DFT results

Formula  Space group  Case  Theory  Remark  Result  measured
Bi2Te2Se  P21/m  (001) surface, 11.9 Å film  HSE06  -  EA 3.82 eV  -
HAlTeO5  C2/c  -  SCAN+rVV10  -  formation energy -1.71 eV per atom  -
GeSH2  Cm  neutral H vacancy (site 1 of 2), 36-atom cell  r²SCAN+rVV10  -  mean outward relaxation of the nearest neighbours around the defect 0.180 Å; maximum change in position of a host atom 1.708 Å  -
Bi2S3O12  C2/c  substitutional Se on the S site (site 1 of 2), 1 in 6  HSE06  doubtful: it includes the strain energy of another functional's geometry  energy of substitution 3.39 eV  -
Pd2Cu2Sn  C2/m  (010) surface, 8.0 Å film  r2SCAN  -  mean nearest-neighbour distance 2.597 Å; slab thickness between the outermost nuclei 6.468 Å; smallest interatomic separation 2.493 Å  -
V3Cr3Ge2  R32  (10-10) slab, 5.6 Å film  PBEsol  doubtful  WF 4.26 eV  -
cadmium diarsenide  P41212  -  HSE06  -  unit-cell edge length a 5.645 Å; length of lattice vector c 20.76 Å; D_calc 5.267 g cm⁻³; mean nearest-neighbour distance 2.484 Å; smallest interatomic separation 2.399 Å  CdAs2 (tetragonal, I4122): density 5.64 g/cm³
Y5Ag  P4/mmm  (110) slab, 10.0 Å film  HISS  -  WF 2.75 eV  -
silver(I) selenide  Pnma  (100) slab, 10.5 Å film  LDA  doubtful: the cells may differ in a second way, such as a distortion that only some of them made, so their differences needn't come from the stated change  EA 5.10 eV  -
ordered Al0.5Ga0.5Te0.25Se0.25S0.5  Cm  -  HSE06+D3(BJ)  doubtful: it includes the strain energy of another functional's geometry  ΔE_mix vs. Cm Ga4TeSeS2 and Cm Al4TeSeS2 -10.19 meV/atom  -
Cs2ZnF5  P4/mmm  -  SevenNet-l3i5 (machine-learned potential)  -  volume per atom 22.8 Å^3/atom  -
CaAuSb  -  (10-10) film, about 8 Å thick, with Ag for the outermost Au  PBEsol  doubtful: the gap is so narrow that the bands may be crossed or inverted  calculated Eg (direct) 0.022 eV  -
Y6AuSe5  C2/m  -  PBEsol  -  density of states within about 0.4 eV of the Fermi energy 0.405 states/eV per atom; shear modulus (VRH average) 42.16 GPa; E_Hill 107.7 GPa; Poisson's ratio (Voigt–Reuss–Hill average) 0.277; polycrystalline P-wave velocity 4.535 km s⁻¹; polycrystalline transverse sound velocity 2.518 km s⁻¹  -
MgLa2Zn4In3  C222  substitutional Ag on the In site (4-fold site), 1 in 9  r2SCAN  -  density of states within about 0.4 eV of the Fermi energy 0.433 states/eV per atom  -
Pt2Ni  I4/mmm  (001) slab, 5.5 Å film  HSEsol  doubtful: the cells may be in different spin or electronic states, so their differences needn't come from the stated change  WF 5.66 eV  -
V3SeS3  Cm  -  MS-PBEl  doubtful: it includes the strain energy of another functional's geometry  ΔE_mix vs. C2/m V3Se4 and C2/m V3S4 -38.65 meV/atom  -